DFT results

compound & space group & system & theory & remark & result \\
\hline
orthorhombic C3 Si1 & Imm2, #44 & +1% uniaxial strain along [100] & GGA-PBEsol & - & theoretical minimum direct energy gap 1.120 eV \\
Pt2S3Se & P3m1 & at 1 GPa & GGA-PBE & - & theoretical band gap Eg 0.3 eV \\
trigonal Mo1 Se3 Ta1 Te1 & P3m1, #156 & - & PBE+D3(BJ) & - & average DOS within approximately ±0.2 eV of the Fermi level 0.640 states/eV per atom \\
trigonal Ge1 Hf2 O6 & P-3m1, #164 & - & r²SCAN & - & formation energy from the elements -2.8 eV atom⁻¹ \\
SbO2 & I41/amd & - & LAK & - & average DOS within approximately ±0.2 eV of the Fermi level 0.205 states/eV per atom; relative energy vs. the C2/c polymorph 350.7 meV per atom \\
half-Heusler MgCuBi & F-43m & - & PBEsol+SOC & - & bulk modulus K 62 GPa \\
orthorhombic Mo1 O9 W2 & Cmmm, #65 & +2% biaxial strain in the (010) plane, other dimensions held & GGA-PBE & doubtful: the gap is so narrow that the bands may be inverted & CBM effective mass 0.23 m_0 \\
hexagonal ordered Si₀.₅Sn₀.₅ & P-6m2, #187 & - & HSE06@PBE & - & theoretical minimum direct energy gap 0.504 eV \\
hexagonal N3 Nb2 Ta1 & P-6m2, #187 & - & MACE-MPA-0 (machine-learned potential) & - & cell volume per atom 11 Å³ per atom \\
cubic ordered Ti₀.₅Hf₀.₅Fe₂ & F-43m, #216 & - & GGA-PBEsol & doubtful & theoretical band gap Eg 0.0 eV \\
ZrTiO4 & Cmmm & -1% biaxial strain in the (001) plane & GGA-PBE & - & harmonic average of the effective mass of holes over crystal directions 1.959 m_0; ΔE vs. the undeformed cell 2.733 meV per atom; average in-plane stress (tensile positive) -3.419 GPa \\
trigonal Al1 As2 B3 N6 & P3m1, #156 & - & PBE+D3(BJ) & - & unit-cell edge length a 2.670 Å; c-axis length 21.12 Å; crystallographic density Dx 3.735 g cm⁻³; mean NN distance 1.717 Å; distance from arsenic to the closest atom in its first coordination shell 1.864 Å; distance from arsenic to the furthest atom in its first coordination sphere 2.007 Å \\